Within rev-vdW-DF2, the decomposition of surface-bound MoO3 to surface-bound MoO2 and oxygen adatom on Mo(321) (remark: this method puts whole depositions too far uphill) is found to have a reaction energy (each species adsorbed separately) of -0.92 eV. Within PBEsol ΔSCF on r²SCAN+rVV10 geometries, an O atom (in C3H6O; bonded to C, and to Si of the surface; accepting an H bond from O) of reacted acetone (inserted into a surface Si-O bond) on OH-terminated amorphous SiO2 (4.1 OH nm⁻²) (areal coverage of 0.69 per square nanometer) (remark: its lab check passed, but had no case like this; one small patch, and a learned potential made the glass; the surface is metastable, as it has a lower form; other products may be lower) is found to have a core-level O 1s binding energy (from the vacuum level of the adsorbate-free surface, calibrated to one measured line) of 538.46 eV and a core-level O 1s binding-energy shift (relative to the substrate's own line) of 0.30 eV.